formula, functional, change in zero-point vibrational energy (ZPVE) upon adsorption [eV], q_ads (Bader) [e], change in work function due to adsorption of one adsorbate per 1.0 nm² [eV], upper end of the adsorbate's harmonic vibrational spectrum [cm-1]
CH3 adsorbed on Al-terminated NiAl(100), rev-vdW-DF2, 0.13, -0.75, 0.06, 2991